DFT results

copper iridium oxide (CuIrO3) (R-3c) | DFT (PBE) | density: 9.403 g/cm³ | mean distance to the nearest neighbour: 1.918 Å | lattice constant a: 5.180 Å | lattice constant c: 13.85 Å | mean distance from Ir to its 6 nearest neighbours: 2.013 Å
InGa3As4 (P-43m), Cd substituting for Ga, 1 in 12 | WC (remark: doubtful: it includes the strain energy of another functional's geometry) | substitution energy: 0.87 eV
GeSi5N8 (Pm), O substituting for N (site 6 of 8), 1 in 16 | DFT-LDA (remark: doubtful: it includes the strain energy of another functional's geometry) | substitution energy: 1.14 eV
(100) monoclinic cobalt monogermanide surface, thickness t = 5.8 Å | DFT (PBE) | mean distance to the nearest neighbour: 2.365 Å | distance between the film's outermost nuclei: 4.390 Å | shortest distance between two atoms: 2.306 Å
NaO3Br (P213) | PBE+D4 | electron effective mass: 2.22 m_e
(101) cupric oxide surface (P42/mmc), thickness t = 10.3 Å | DFT (PBE) | mean distance to the nearest neighbour: 1.901 Å | distance between the film's outermost nuclei: 8.743 Å | shortest distance between two atoms: 1.846 Å
Ti2CN (Pmmn) | DFT (PBEsol) | calculated band gap: 0.00 eV
(110) B2 TiOs surface, thickness t = 8.7 Å | DFT (PBE) | calculated band gap: 0.00 eV [measured: bulk TiOs (B2, Pm-3m): band gap 0 eV (a metal, no gap)]
magnesium zinc cadmium oxide (Mg10ZnCdO12) (P-1) | SevenNet-0+D3(BJ) (machine-learned potential) | volume: 9.7 Å³/atom
(010) PtPdGeSi surface (P21/m), thickness t = 3.6 Å | DFT (PBEsol) | work function: 4.82 eV
WMo (Cmmm), (010) surface, 11.2 Å film | DFT (PBEsol) (remark: doubtful) | density of states within about 0.2 eV of the Fermi level: 0.746 states/eV per atom
CdZnSSe (P3m1), Al substituting for Cd (next to 1 S and 3 Se), 1 in 8 | DFT (PBE) | lattice constant a: 4.087 Å | lattice constant c: 13.58 Å | mean distance from the doped site to its 4 nearest neighbours: 2.403 Å | change in volume per atom: -0.450 %
HZO (I-4m2), neutral Zr vacancy, 30 atoms/cell | DFT (PBEsol) | net spin moment of the cell: 4 μB | largest spin moment on one atom: 0.544 μB
(10-10) intermetallic PtFe surface (R-3m), thickness t = 4.7 Å | DFT (PBE) | work function: 4.92 eV
InGaSe2, sheet | DFT (PBEsol) (remark: doubtful) | electron affinity: 4.44 eV
Bi2Br3I3 (Cm) | PBE+D3(BJ) | calculated smallest direct gap: 2.282 eV
TiMoN2 (P63/mmc) | DFT-LDA | density of states within about 0.4 eV of the Fermi level: 0.538 states/eV per atom
ZrNBr, sheet | DFT-LDA | electron affinity: 4.81 eV
lithium indium cobalt oxide (Li3In2CoO6) (C2/m) | DFT (PBEsol) | shear modulus (Hill average): 55.68 GPa | Young's modulus (Hill average): 143.5 GPa | highest zone-centre vibration of the computed cell: 535.8 cm⁻¹ | energy of mixing from LiCoO2 and LiInO2 in the R-3m structure: 38.62 meV/atom | Poisson's ratio (Hill average): 0.288 | longitudinal speed of sound in a polycrystal: 5.771 km/s
cobalt platinum nickel silicide (CoPtNi2Si4) (P21/m) | SevenNet-0 (machine-learned potential) | volume: 12.9 Å³/atom
(001) rock-salt scandium nitride surface, thickness t = 9.0 Å | WC | work function: 3.52 eV
intermetallic PtCoAl (I4mm) | DFT (PBEsol) | formation energy: -0.45 eV/atom
hafnium tungsten carbide (HfWC) (P3m1), (11-20) slab, thickness t = 7.7 Å | DFT (PBE) (remark: doubtful: it includes the strain energy of another functional's geometry) | surface energy: 2.93 J/m2
HfZrN2 (P4/mmm), (110) surface, 4.6 Å film | DFT (PBEsol) | density of states within about 0.2 eV of the Fermi level: 0.503 states/eV per atom